Simulation summary

Q: What does GGA-PBEsol give for a Zr(Ca) center in Ba2SrCa in F-43m (1 of 8 replaced)?
A: The density of states within about 0.4 eV of the Fermi energy is 1.474 states/eV per atom.

Task: estimate the HSE result for the Mg3Y3Pd2Au (10-10) surface in P-62m (12.9 Å slab).
Answer: workfunction 3.2 eV

Q: What does GGA-PBEsol give for Ta5Nb2N7 in P-6m2?
A: The calculated gap between the highest occupied and lowest unoccupied levels is 0.000 eV.

Task: estimate the SCAN+rVV10 result for Co2AlSi in P4/mmm (remark: doubtful: it includes the strain energy of another functional's geometry).
Answer: ΔH_f -0.6 eV/atom

Q: What does mTASK give for the (100) facet of mercuric selenide (HgSe) in Pmn21 (15.8 Å slab)?
A: The ionization potential is 5.1 eV.
As measured, HgSe (F-43m) has an ionisation energy of 5.8 eV (photoelectric threshold).

Task: estimate the PBEsol+DMFT result for a (0001) thin film of Co3Pd (film thickness ~8 Å).
Answer: calculated band gap 0.0 eV

Q: What does r²SCAN give for a Li(Cu) center in HfCuSn in P31m (1 of 9 replaced)?
A: The ΔE_sub is -0.5 eV.

Q: What does r2SCAN+D4 give for the Mg2Ga (0001) surface in P63/mmc (14.4 Å slab)?
A: The surface energy per unit area is 0.6 J/m2.